Simulation summary

[rev-vdW-DF2] surface reaction Zn(C₂H₅)₂_ads → Zn(C₂H₅)_ads + C₂H₅_ads on Rh(111) with a Zn precoverage of 15.9 × 10¹⁴ atoms/cm², 1.01 nm² cell: breaking Zn-C bond distance at the TS = 2.36 Å, absolute value of the transition-state imaginary frequency, frozen slab = 51 1/cm, net adsorbate charge at the transition state from Bader analysis = -0.18 e, ΔE_ZPE‡ for the forward reaction = -0.01 eV